Simulation summary

r2SCAN meta-GGA run on a-InGaZnO4 at a low density of 5.53 g/cm³, O atom (neighbours Ga at 1.81 Å (which has 3 O), Zn at 1.89 Å (4 O), Zn at 1.97 Å (5 O); 2.59 Å from the defect) at an O vacancy (charge +1; the missing O was bonded to 1 In, 1 Ga and 1 Zn; nearest metals Ga at 1.9 Å, In at 2.1 Å, Zn at 2.7 Å, Zn at 2.8 Å and Zn at 3.4 Å) (remark: a learned potential made the glass; it may ionize in a larger cell; this form is never the stable one in HSE06) finished: s-orbital spin population in the atom's PAW sphere = 0.007 electrons, l = 1 projected spin population in the atom's PAW augmentation sphere = 0.050 electrons